| crystal | case | method | remark | QTAIM charge of the attacked Sc center [e] | net atomic charge of the leaving O from Bader analysis [e] | q_Bader(O of the molecule) [e] | partial charge (Bader) on the transferred H [e] |
|---|---|---|---|---|---|---|---|
| Sc₂O₃ in the amorphous state | reaction Sc-O + H2O → Sc-OH + H-O of one molecule with one Sc-O bond, at one 2.04 Å bond picked as typical, with the attacked Sc bonded to 5 O, and the leaving O to 4 Sc at angles of 88°, 89° and 134° to the bond, in the product | r²SCAN+rVV10 | a learned potential made the glass; other bonds change too; the molecule falls apart with no barrier; the attacked bond doesn't fully break | 2.04 | -1.42 | -1.34 | 0.62 |